{"formula": "Ag2CdO4", "sg": "I41/amd", "xc": "DD-r2SCANH with spin-orbit coupling", "excess of the smallest direct bandgap over the fundamental bandgap at the DD-r2SCANH level [eV]": 0.30}